Computed values

At the r²SCAN+rVV10 level, Ru(η5-C5H5)2 adsorbed on clean Re(0001) (not dissociated, surface concentration 0.95E14 cm-2) (remark: partly dissociated, with a bond stretched by over 18%; at best metastable, as a reacted form is lower in r2SCAN+rVV10) shows a deformation energy of the substrate of 0.46 eV, an adsorbate contribution to the deformation energy of 6.09 eV, an interaction energy between the distorted adsorbate and distorted surface of -9.16 eV and an E_ads,nl (nonlocal dispersion part of the adsorption energy) of -1.17 eV. According to r²SCAN+rVV10, the ligand transfer O* + BBr3 → O-BBr2* + Br*, which hands Br to a top Mg atom (originally bonded to 5 O) on clean MgO(100) slab (lateral cell area of 1.41 nm²) (remark: not checked against measurements) has an energy of adsorption before the reaction step (negative if bound) of -2.38 eV. At the rev-vdW-DF2//r²SCAN+rVV10 level, the removal of one surface atom as IrO2(g) on O-adsorbed Ir(111) (θ = 7.9 O/nm², initially adsorbate-free surface) (lateral cell area of 0.76 nm²) (remark: not checked against measurements; an upper bound) shows a lowest removal energy found among the sites, with any ligands supplied by the surface of 5.74 eV. At the DFT (r2SCAN) level, a Ga atom (bonded to 4 O; 3.63 Å from the defect) at an O vacancy holding one H (charge -1; as H on metal; the missing O was bonded to 3 Ga; nearest metals Ga at 1.5 Å, Ga at 1.8 Å, Ga at 2.2 Å, Ga at 3.3 Å and Ga at 3.4 Å) in Ga₂O₃ (amorphous) (remark: such values missed their lab check; a learned potential made the glass; metals trap two of the electrons) shows a ⁷¹Ga NMR quadrupolar coupling parameter C_Q of -16.6 MHz and an electric field gradient asymmetry parameter of 0.80. According to ωB97X-D3(BJ), gaseous ZrCl3(hfac)⁻ (doublet, anion of: trichloro(hexafluoroacetylacetonato)zirconium) has a zero point energy (ZPE) of 1.882 eV. At the HSE06 on r²SCAN geometries level, interstitially incorporated Zr in amorphous HfO₂ (charge q = +4, EF − E_VBM = Eg/2, mean of the per-cell minimum-energy sites) (remark: not checked against measurements; a learned potential made the glass) shows a solution energy (atomic Zr reference) of -10.25 eV. According to HISS, a complex of a F-for-O substitution and a Mg-for-Si substitution (F_O–Mg_Si) in α-quartz silica (M_tot = 1 μ_B at q = +2, M_tot = 0 μ_B at q = +1) (remark: it has rearranged away from the named sites) has a ΔQ in the one-dimensional configuration coordinate diagram (+2/+1) of 2.52 amu^½ Å and a maximum ionic displacement between the +2 and +1 charge states of 0.30 Å. According to optB88-vdW on rev-vdW-DF2 geometries, an ordered monolayer of the aminosilane C15H35NSi (O-H* + R-SiMe2(NMe2) → O-SiMe2R* + HNMe2, R = undecyl) on 4H-SiC (0001) bearing a single OH on each uppermost Si atom (coverage 2.44 molecules nm⁻², 1 per surface cell) (remark: not checked against measurements; on the hexagonally stacked one of this polytype's two terraces) has a monolayer formation energy per molecule from the uncoated substrate and the vapor (negative values favorable) of -1.30 eV.